## clean Mo(110), C atom (in CO; bonded to O, and to 3 Mo of the surface) of reacted tricarbonyl(2,3-dimethylbutadiene)ruthenium (split into C8H10O2Ru (on Mo) and CO (on Mo)), adsorbate coverage of 0.89 per nm²
r2SCAN on r2SCAN+rVV10 geometries results
remark: other products may be lower
net Bader charge of the carbon atom in the ground state: 0.23 e
net Bader charge of the core-ionized carbon atom, core-hole charge included: -0.39 e
Bader electron gain ΔN of the adsorbate in response to core ionization (overestimates the transferred charge): 1.11

## dried amorphous SiO2 substrate with exposed, strained silicon sites and 1.4 × 10¹⁴ free OH groups per cm², C atom (bonded to 3 H and Al; one of 2 alike) of intact adsorbed AlMe3, adsorbate coverage of 0.69 per nm²
r2SCAN on r2SCAN+rVV10 geometries results
remark: one small patch, and a learned potential made the glass; the surface is metastable, as it has a lower form; partly dissociated, with a bond stretched by over 18%; at best metastable, as a reacted form is lower
net Bader charge of the carbon atom in the ground state: -0.72 e
net Bader charge of the core-ionized carbon atom, core-hole charge included: -1.38 e
Bader electron gain ΔN of the adsorbate in response to core ionization (overestimates the transferred charge): 0.08

## hydroxyl-covered monoclinic HfO2(001) with a bridging OH density of 7.6 × 10¹⁴ cm⁻², C atom (in C5H7O2; bonded to 3 H and C; one of 2 alike) of reacted acetylacetone (enol) (split into C5H7O2 (on Hf) and H (on O)), adsorbate coverage of 0.95 per nm²
r2SCAN on r2SCAN+rVV10 geometries results
remark: other products may be lower
net Bader charge of the carbon atom in the ground state: -0.03 e
net Bader charge of the core-ionized carbon atom, core-hole charge included: -1.15 e
Bader electron gain ΔN of the adsorbate in response to core ionization (overestimates the transferred charge): 0.10
range of initial-state C 1s core-level shifts among like atoms (max − min): 0.13 eV

## Si(100)-(2×1), with one OH and one H on each dimer, and every OH on the same side of the row, C atom (in CO2; bonded to 2 O, and to Si of the surface) of reacted CO2 (inserted into a surface Si-Si bond), coverage 0.85 per nm²
r2SCAN on r2SCAN+rVV10 geometries results
remark: other products may be lower
net Bader charge of the carbon atom in the ground state: 1.02 e

## hydroxylated α-Al2O3 (0001) facet with bridge-bonded OH at a surface concentration of 15.3/nm², C atom (in CH3AlCl; bonded to 3 H and Al) of the adsorbed product of the step O-H* + AlMe2Cl → O-AlMeCl* + CH4, adsorbate coverage of 0.73 per nm²
r2SCAN on r2SCAN+rVV10 geometries results
remark: the product may have lower forms
net Bader charge of the carbon atom in the ground state: -0.69 e
net Bader charge of the core-ionized carbon atom, core-hole charge included: -1.33 e
Bader electron gain ΔN of the adsorbate in response to core ionization (overestimates the transferred charge): 0.12

## (2×2)-O_hcp/Ru(0001) at θ_O = 0.25, C atom (in C8H13Pt; bonded to 3 H and C) of the adsorbed product of the step Pt(MeCp)Me3 → Pt(MeCp)Me2* + Me*, adsorbate coverage of 0.99 per nm²
r2SCAN on r2SCAN+rVV10 geometries results
remark: the product may have lower forms; the hole is probably overscreened in this small cell; a charge-transfer final state, so the main line may lie higher
net Bader charge of the core-ionized carbon atom, core-hole charge included: -1.11 e
Bader electron gain ΔN of the adsorbate in response to core ionization (overestimates the transferred charge): 0.68